We ran HSE06 on SrSc$_2$S$_3$ in P$\bar{3}$m1, trigonal and found that its calculated band gap is 0.00 eV.
We ran HSE06 on MgCr2SnSe6 in R3 and found that its calculated band gap is 0.94 eV.
We ran r2SCAN+rVV10 on cubic Rb$_2$Te and found that its calculated band gap is 2.22 eV. When Rb2Te (phase not stated) is measured, the band gap is 3.3 eV.
When NbIr5 in Cmmm is calculated with HSE06, the calculated band gap is 0.00 eV.
When K$_2$MnI$_5$ in I4mm, tetragonal is calculated with HSE06, the calculated band gap is 0.17 eV.
We ran HSE06 on K$_6$SrCl$_8$ in Fm$\bar{3}$m, cubic and found that its calculated band gap is 6.69 eV.
We ran r²SCAN on SrZnSbF in P4/nmm, tetragonal and found that its calculated band gap is 0.17 eV.
We ran HSE06 on CdScO(AsO$_4$) in C2/c, monoclinic and found that its calculated band gap is 3.80 eV.
When β-quartz-type AlPO$_4$ is calculated with HSE06, the calculated band gap is 7.42 eV. Measurements on AlPO4 (phase not stated) find an optical gap of 8.1 eV.
When BaAu2As2 in C2/m is calculated with HSE06, the calculated band gap is 0.00 eV.
When Y$_8$AuSe$_4$S$_3$ in R$\bar{3}$m, rhombohedral is calculated with r²SCAN, the calculated band gap is 0.00 eV.
We ran r²SCAN on MgHf2N3 in Pnma and found that its calculated band gap is 0.00 eV.
We ran HSE06 on TlIn2UTe4 in P2/m, no. 10 and found that its calculated band gap is 0.00 eV.
We ran HSE06 on NiTiWO$_6$ in P$\bar{3}$1c, trigonal and found that its calculated band gap is 3.92 eV.
We ran HSE06 on LiAgRuBr6 in P-31c and found that its calculated band gap is 0.93 eV.
We ran HSE06 on PbZrO3 in P4mm and found that its calculated band gap is 3.18 eV.
When cubic antiperovskite Ca$_3$PN is calculated with HSE06, the calculated band gap is 1.63 eV.
We ran HSE06 on RbTlCaBr$_6$ in P$\bar{3}$1c, trigonal and found that its calculated band gap is 2.83 eV.
We ran HSE06 on C12H9BrN2 in P-1 and found that its calculated band gap is 2.95 eV.
We ran HSE06 on AlSe in P$\bar{6}$m2, hexagonal and found that its calculated band gap is 1.89 eV.
We ran HSE06 on PdRhGeO$_6$ in P4$_2$nm, tetragonal and found that its calculated band gap is 1.50 eV.
When Ni in R$\bar{3}$m, rhombohedral is calculated with HSE06, the calculated band gap is 0.00 eV. Experimentally, Ni (phase not stated) has a band gap of 0 eV (a metal, no gap).
When La2Se3 in R-3c is calculated with HSE06, the calculated band gap is 3.12 eV. As measured, La2Se3 (I-43d) has a band gap of 2.3 eV.
We ran HSE06 on C$_7$H$_5$ClN$_2$O$_2$ in P$\bar{1}$, triclinic and found that its calculated band gap is 3.07 eV.
We ran HSE06 on Tl2TcCl6 in P-3m1 and found that its calculated band gap is 2.82 eV.
We ran r²SCAN on YRu$_2$RhC in P4/mmm, tetragonal and found that its calculated band gap is 0.00 eV.
We ran r2SCAN+rVV10 on CrSnTe$_3$ in R$\bar{3}$, rhombohedral and found that its calculated band gap is 0.00 eV.
We ran r²SCAN on Ti5ZnSb2 in I4/mcm and found that its calculated band gap is 0.00 eV.
We ran r²SCAN on Nb$_2$Mn in I4/mmm, tetragonal and found that its calculated band gap is 0.00 eV.
We ran HSE06 on C16H16BFeP in P-1 and found that its calculated band gap is 4.35 eV.
When Na$_4$Mn$_3$TiS$_8$ in R$\bar{3}$m, rhombohedral is calculated with HSE06, the calculated band gap is 0.00 eV.
When BaInF6 in P2/c, no. 13 is calculated with HSE06, the calculated band gap is 3.07 eV.